{"formula": "interface between Ni₂B and H-terminated diamond(100)", "xc": "r2SCAN with HSE06 band edges", "remark": "this method failed its lab check", "electron barrier [eV]": 4.95, "hole barrier [eV]": 0.35}
{"formula": "monolayer MoS2 on Al(100)", "xc": "r2SCAN+rVV10 with HSE06 band edges", "remark": "this method failed a lab check: a barrier's change between two contacts, against spectra", "electron barrier [eV]": 0.479, "hole barrier [eV]": 1.599}
{"formula": "interface between Zr₃Cu₄Si₂ and diamond(110)", "xc": "r2SCAN with HSE06 band edges", "remark": "this method failed its lab check", "electron barrier [eV]": 4.29, "hole barrier [eV]": 1.01}
{"formula": "interface between Sc₃CoC₄ and c-BN(110)", "xc": "r2SCAN with HSE06 band edges", "remark": "this method failed its lab check", "electron barrier [eV]": 2.53, "hole barrier [eV]": 3.25}
{"formula": "Fm-3m InTe(100) contact to P6₃/mmc LiO(10-12)", "xc": "r2SCAN+rVV10 with HSE06 band edges", "remark": "this method failed a lab check: a barrier's change between two metals on one substrate", "electron barrier [eV]": 1.59, "hole barrier [eV]": 2.77}
{"formula": "R-3m LiPb(10-11) contact to I4/mmm Ba₂ZrS₄(001)", "xc": "r2SCAN+rVV10 with HSE06 band edges", "remark": "this method failed a lab check: a barrier's change between two metals on one substrate", "electron barrier [eV]": -0.74, "hole barrier [eV]": 2.10}
{"formula": "interface between MgIn and 6H-SiC(0001)", "xc": "r2SCAN with HSE06 band edges", "remark": "this method failed its lab check", "electron barrier [eV]": 1.46, "hole barrier [eV]": 1.45}
{"formula": "P6₃/mmc Cr₂AlC(0001) contact to C2/m As₂Te₃(001)", "xc": "r2SCAN+rVV10 with HSE06 band edges", "remark": "this method failed a lab check: a barrier's change between two metals on one substrate", "electron barrier [eV]": -0.13, "hole barrier [eV]": 0.79}
{"formula": "interface between TiNi and GaP(110)", "xc": "r2SCAN with HSE06 band edges", "remark": "this method failed its lab check", "electron barrier [eV]": 1.11, "hole barrier [eV]": 1.13}
{"formula": "C2/m CuAl(001) contact to C2/m Ga₂O₃(100)", "xc": "r2SCAN+rVV10 with HSE06 band edges", "remark": "this method failed a lab check: a barrier's change between two metals on one substrate", "electron barrier [eV]": -0.03, "hole barrier [eV]": 4.20}
{"formula": "interface between K and Cd₂SeTe(001)", "xc": "r2SCAN with HSE06 band edges", "remark": "this method failed a lab check: a barrier's change between two contacts on one III–V crystal; this method failed a lab check: a barrier's change between two nitrides or other such compounds on Si or Ge", "electron barrier [eV]": -0.42, "hole barrier [eV]": 1.52}
{"formula": "Pm-3m YAg(100) on P-3m1 Hf2N2S(01-11)", "xc": "r2SCAN+rVV10 with HSE06 band edges", "remark": "this method failed a lab check: a barrier's change between two metals on one substrate", "electron barrier [eV]": 0.11, "hole barrier [eV]": 1.64}
{"formula": "interface between ZrSi₂ and Si(110), with Zn segregation", "xc": "r2SCAN with HSE06 band edges", "remark": "this method failed its lab check", "electron barrier [eV]": 0.56, "hole barrier [eV]": 0.56}
{"formula": "P6₃/mmc Lu(10-11) contact to Ia-3d Y₃Al₅O₁₂(110)", "xc": "r2SCAN+rVV10 with HSE06 band edges", "remark": "this method failed a lab check: a barrier's change between two metals on one substrate", "electron barrier [eV]": 0.80, "hole barrier [eV]": 5.45}
{"formula": "Si₀.₃Zr₀.₇O₂ on a Si substrate", "xc": "r2SCAN with hybrid band edges, after melting in r2SCAN", "remark": "this method failed its lab check", "electron barrier [eV]": 1.53, "hole barrier [eV]": 3.577}
{"formula": "P6₃/mmc RhTe(10-10) contact to Pbca PdS₂(001)", "xc": "r2SCAN+rVV10 with HSE06 band edges", "remark": "this method failed a lab check: a barrier's change between two metals on one substrate", "electron barrier [eV]": 0.38, "hole barrier [eV]": 0.53}
{"formula": "interface between Be₂Fe and Si(110)", "xc": "r2SCAN with HSE06 band edges", "remark": "this method failed its lab check", "electron barrier [eV]": 0.40, "hole barrier [eV]": 0.72}
{"formula": "interface between Er and AlSb(110)", "xc": "r2SCAN with HSE06 band edges", "remark": "this method failed a lab check: a barrier's change between two contacts on one III–V crystal; this method failed a lab check: a barrier's change between two nitrides or other such compounds on Si or Ge; 4f levels left out", "electron barrier [eV]": 0.71, "hole barrier [eV]": 0.86}
{"formula": "interface between MoIr₃ and AlN(000-1)", "xc": "r2SCAN with HSE06 band edges", "remark": "this method failed its lab check", "electron barrier [eV]": 2.47, "hole barrier [eV]": 3.13}
{"formula": "interface between ReSi and Si(110), with Pt segregation", "xc": "r2SCAN with HSE06 band edges", "remark": "this method failed its lab check", "electron barrier [eV]": 0.71, "hole barrier [eV]": 0.41}
{"formula": "Cmcm TaB(001) on R-3c In5Cl9(10-11)", "xc": "r2SCAN+rVV10 with HSE06 band edges", "remark": "this method failed a lab check: a barrier's change between two metals on one substrate", "electron barrier [eV]": 1.05, "hole barrier [eV]": 2.63}
{"formula": "interface between Hf and CdTe(001)", "xc": "r2SCAN with HSE06 band edges", "remark": "this method failed a lab check: a barrier's change between two contacts on one III–V crystal; this method failed a lab check: a barrier's change between two nitrides or other such compounds on Si or Ge", "electron barrier [eV]": 0.34, "hole barrier [eV]": 0.90}
{"formula": "interface between TiN and GaAs(100)", "xc": "r2SCAN with HSE06 band edges", "remark": "this method failed a lab check: a barrier's change between two contacts on one III–V crystal; this method failed a lab check: a barrier's change between two nitrides or other such compounds on Si or Ge", "electron barrier [eV]": 0.95, "hole barrier [eV]": 0.27, "measured": "TiN on GaAs: Schottky barrier for electrons = 0.83 eV (n-type)"}
{"formula": "Pm-3m Ti₃AlC(100) contact to Fm-3m GeTe(100)", "xc": "r2SCAN+rVV10 with HSE06 band edges", "remark": "this method failed a lab check: a barrier's change between two metals on one substrate", "electron barrier [eV]": -0.03, "hole barrier [eV]": 0.31}
{"formula": "interface between NbRh and Ge(110)", "xc": "r2SCAN with HSE06 band edges", "remark": "this method failed its lab check", "electron barrier [eV]": 0.54, "hole barrier [eV]": 0.11}
{"formula": "P4/mmm CoPt(001) contact to R-3m YOF(0001)", "xc": "r2SCAN+rVV10 with HSE06 band edges", "remark": "this method failed a lab check: a barrier's change between two metals on one substrate", "electron barrier [eV]": 2.65, "hole barrier [eV]": 4.01}
{"formula": "Pd(001) deposited on BaO-terminated cubic perovskite-type BaZrO₃(001)", "xc": "r2SCAN+rVV10 with HSE06 band edges", "electron barrier [eV]": 2.28}
{"formula": "AuCu on 6H-SiC(0001)", "xc": "r2SCAN with HSE06 band edges", "remark": "this method failed its lab check", "electron barrier [eV]": 1.31, "hole barrier [eV]": 1.59}
{"formula": "interface between CoSn₂ and F-terminated diamond(111)", "xc": "r2SCAN with HSE06 band edges", "remark": "this method failed its lab check", "electron barrier [eV]": 0.81, "hole barrier [eV]": 4.49}
{"formula": "interface between Nb₂AlC and AlN(000-1)", "xc": "r2SCAN with HSE06 band edges", "remark": "this method failed its lab check", "electron barrier [eV]": 2.86, "hole barrier [eV]": 2.75}
{"formula": "P2₁/c Pt₅Se₄(001) contact to I-42d MgGeAs₂(110)", "xc": "r2SCAN+rVV10 with HSE06 band edges", "remark": "this method failed a lab check: a barrier's change between two metals on one substrate", "electron barrier [eV]": 0.91, "hole barrier [eV]": 0.60}
{"formula": "interface between Nb₃In and diamond(100)", "xc": "r2SCAN with HSE06 band edges", "remark": "this method failed its lab check", "electron barrier [eV]": 3.87, "hole barrier [eV]": 1.43}